Computed values

Task: estimate the PBEsol result for monoclinic ZrWO<sub>4</sub> (space group Pc) (remark: doubtful: it includes the strain energy of another functional's geometry).
Answer: ΔH<sub>f</sub> -2.59 eV per atom

Task: estimate the SevenNet-0 (machine-learned potential) result for hexagonal silicon carbide (SiC) (space group P-6m2).
Answer: relative energy vs. the P3m1 polymorph 1166 meV/atom